First-principles data

Within r2SCAN+D3(BJ), HfZr3O8 (Cmmm, No. 65) is found to have an energy relative to the ordered Immm structure of -0.022 meV per atom.

Within r2SCAN+rVV10, MnCl2 (C2/m, No. 12) is found to have a highest spin magnetic moment among all atomic sites of 4.510 μB.

Within DFT-r2SCAN, Ca2MgPdHg (Imm2, No. 44) is found to have a N(E) within ~0.2 eV of E_F of 0.525 states/eV per atom.

HfTiN (Cmmm) (-2% biaxial strain in the (100) plane) was studied in PET-MAD-S 1.6 (machine-learned potential), where its energy relative to the unstrained structure equals 16.28 meV per atom and its average of the two in-plane principal stresses (tension taken as positive) equals -9.780 GPa.